Calculated properties

With ωB97M-V//ωB97X-D3(BJ), we obtain for gaseous AlH(hmds) (name: (bis(trimethylsilyl)amido)hydridoaluminium) (remark: not checked against measurements) an adiabatic electron affinity of 1.41 eV.

Calculations on silicon at a Σ5 coincidence-site-lattice symmetric tilt boundary in fcc Ir, (310) plane and [001] tilt axis (interstitial, 1.07 solute atoms per nm²) with r2SCAN + Landauer transport (remark: this method missed its lab check on pure metals' clean boundaries; may not be converged) yield a specific resistance added to the clean boundary's of -0.023 fΩ m², a specific resistance of 0.766 fΩ m², a mean electron reflection probability of 61.0 % and a Landauer conductance per area of 0.7965 ×10¹⁵ S/m².